DFT results

With r²SCAN, we obtain for Hf3Ru2 (#139) a D_calc of 13.80 g/cc, a formation energy with respect to competing phases of 27 meV atom⁻¹, a cohesive energy Ec of 7.00 eV per atom and a D(EF) of 0.44 per eV per atom.
Calculations on tetragonal spinel copper(II) chromite with HSE yield a computed minimum vertical gap between the valence and conduction bands of 2.23 eV, a D_calc of 5.45 g/cc and a formation energy with respect to competing phases of -6 meV atom⁻¹. In the lab, CuCr2O4 (I41/amd) shows a density of 5.4 g/cm³ (tetragonal, 298 K).
Calculations on ScTiVO4 (#76) with r2SCAN+U yield a net magnetic moment μ of 0.00 μB per atom.
Calculations on the (31-1) surface plane of Hf2CuSi2 (#12) with r²SCAN yield an electron work function of 4.29 eV.
Calculations on Cd2ZnS3 (Imm2) with Boltzmann equation in r2SCAN+rVV10 yield a lattice thermal conductivity anisotropy ratio κ_max/κ_min at 300 K (BTE, r2SCAN) of 1.21, a 300 K lattice thermal conductivity (LTC) in the lowest-κ direction from r2SCAN Boltzmann transport calculations of 8.49 W/mK, a mean fractional phonon linewidth ⟨Γ/ω⟩ at T = 300 K from vdW-corrected r²SCAN of 0.9 % and an average κL at 300 K (BTE, r2SCAN) of 9.28 W/mK.
Calculations on CuAlTeS (Cc) with phonons at Γ and the response to a field (r2SCAN+rVV10) yield a total (electronic + ionic) dielectric constant passed to AMSET of 9.5 and an effective polar phonon frequency in energy units of 43 meV.
Calculations on Zr6N5 (#12) with r²SCAN yield a chroma in the L*a*b* color space of 6, a perceptual lightness L* of 85, a CIELAB yellow-blue coordinate b* of 6, a smallest eigenvalue of the plasma frequency tensor of 3.11 eV, a visible light transmission (VLT) at 10 nm film thickness of 29 % and a quasi-static Q_LSPR (−ε1/ε2) at 633 nm of 0.64.
With r²SCAN, we obtain for ThAuSi (#187) a superconducting gap variation over the Fermi surface (r2SCAN) of 38 %, a coherence length ξ of the defect-free superconductor calculated with the r2SCAN functional of 35 nm, a clean-limit London penetration depth (r2SCAN) of 83 nm, an electron–phonon coupling constant times mean square phonon energy of 144.8 meV² and a logarithmic average phonon frequency ω_log in r2SCAN of 6.8 meV.
Calculations on the (111) surface plane of Ca5Rh2 (#15) with r²SCAN yield an electron work function of 2.66 eV.
With r²SCAN, we obtain for CaLaMnNbO6 (#7) a modulus of elasticity in shear of 64 GPa and a Young modulus of 169 GPa.
Calculations on Ca3Ag6In5 (Immm) with PBEsol with the coupling to phonons yield a Sommerfeld coefficient of 22.09 mJ/(mol K²).
With HSE, we obtain for Cu2ZnSnSeS3 (#8) a formation energy of -0.57 eV per atom.